{"formula": "amorphous indium gallium zinc oxide with an atomic ratio of In:Ga:Zn = 1:1:4", "case": "O atom (bonded to 1 In and 4 Zn; to 1 In and 3 Zn without the defect; 3.00 Å from the defect) at interstitial H (charge -1; as H on metal; nearest metals Zn at 1.8 Å, Ga at 1.8 Å, Zn at 2.2 Å, Zn at 2.5 Å and Zn at 2.7 Å)", "xc": "HSE06 on r2SCAN geometries", "remark": "such values missed their lab check; a learned potential made the glass; usually not the lowest form at this charge", "quadrupole coupling C_Q of ¹⁷O [MHz]": -3.01}
{"formula": "amorphous indium gallium zinc oxide with an atomic ratio of In:Ga:Zn = 5:1:6", "case": "O atom (bonded to 3 In and 1 Zn; 2.38 Å from the defect) at interstitial H (charge -1; as a hydroxyl; nearest metals Zn at 2.3 Å, In at 2.5 Å, Ga at 2.8 Å, In at 3.0 Å and Zn at 3.2 Å)", "xc": "HSE06 on r2SCAN geometries", "remark": "such values missed their lab check; a learned potential made the glass; it may ionize in a larger cell; metals trap two of the electrons, and in HSE06 such forms are almost never as stable as charge +1; includes a lasting rearrangement of the glass", "quadrupole coupling C_Q of ¹⁷O [MHz]": 2.01}
{"formula": "amorphous In-Zn-O with In:Zn = 5:1", "case": "O atom (bonded to 3 In and 1 Zn; 3.43 Å from the defect) at an O vacancy holding one H (charge +1; as H on metal; the missing O was bonded to 3 In; nearest metals In at 2.0 Å, In at 2.0 Å, In at 2.2 Å, Zn at 3.3 Å and In at 3.6 Å)", "xc": "HSE06 on r2SCAN geometries", "remark": "such values missed their lab check; a learned potential made the glass", "quadrupole coupling C_Q of ¹⁷O [MHz]": 2.49}
{"formula": "amorphous indium gallium zinc oxide with an atomic ratio of In:Ga:Zn = 2:1:2", "case": "O atom (neighbours Ga at 1.87 Å (which has 4 O), Zn at 2.01 Å (5 O), In at 2.16 Å (5 O); 2.61 Å from the defect) at interstitial H (charge -1; as H on metal; nearest metals Zn at 1.6 Å, Ga at 1.8 Å, In at 2.8 Å, In at 3.1 Å and In at 3.3 Å)", "xc": "LAK on r2SCAN geometries", "remark": "such values missed their lab check; a learned potential made the glass; usually not the lowest form at this charge", "quadrupole coupling C_Q of ¹⁷O [MHz]": -4.20, "field-gradient asymmetry η": 0.87}